Simulation summary

r2SCAN+rVV10 run on monolayer SnSe (SnS type), at -4% biaxial strain, uniform polarization reversal at fixed lattice, at the transition state (remark: not checked against measurements) finished: closest Sn–Se contact around 5-coordinate Sn = 2.69 Å, largest Sn–Se interatomic distance for Sn with 5 neighbours = 3.02 Å